Calculated properties

Ca3Ni8Sn in R3m was studied in DFT (r2SCAN), where its Ca 3d PDOS at E_F (states/eV/Ca atom) equals 0.18, its Ni 3d PDOS at E_F (states/eV/Ni atom) equals 0.79, its Sn 5s PDOS at E_F (states/eV/Sn atom) equals 0.044 and its Sn 5p PDOS at E_F (states/eV/Sn atom) equals 0.47. Within DFT (r2SCAN), YPd4As2 in Cmmm is found to have an Y 4d PDOS at E_F (states/eV/Y atom) of 0.53, a Pd 4d PDOS at E_F (states/eV/Pd atom) of 0.25, an As 4s PDOS at E_F (states/eV/As atom) of 0.057 and an As 4p PDOS at E_F (states/eV/As atom) of 0.27. Sc5Mg2Co2Pd in P4/mbm was studied in DFT (r2SCAN), where its Sc 3d PDOS at E_F (states/eV/Sc atom) equals 0.77, its Co 3d PDOS at E_F (states/eV/Co atom) equals 0.41 and its Pd 4d PDOS at E_F (states/eV/Pd atom) equals 0.12. Within DFT (r2SCAN), ScTiNi in Pnma is found to have a Sc 3d PDOS at E_F (states/eV/Sc atom) of 0.62, a Ti 3d PDOS at E_F (states/eV/Ti atom) of 0.71 and a Ni 3d PDOS at E_F (states/eV/Ni atom) of 0.23.